Computed values

[DFT-PBEsol] diffusion of the O interstitial or interstitialcy along the Σ5 (310)[001] symmetric tilt grain boundary in rock-salt TiN (remark: not checked against measurements): segregation energy referenced to the identical defect in bulk TiN (negative values favor segregation) = -4.61 eV